With r²SCAN+rVV10, we obtain for KGdTeSe [R3m] an electron band mass of 0.66 m_0.
Calculations on LiIn(SeO₄)₂ [C2/m] with DFT (r2SCAN) yield an electron band mass of 0.52 m_0.
Calculations on CaTiTa(PO4)3 [R3c] with r²SCAN+U yield an electron band mass of 13.00 m_0.
With r²SCAN+rVV10, we obtain for Rb₂NpCl₈ [P-1] an electron band mass of 14.00 m_0.